{"compound": "WSSe", "space_group": "R3m, No. 160", "method": "rev-vdW-DF2", "energy relative to the P3m1 order with 13% unlike pairs [meV/atom]": -4.432}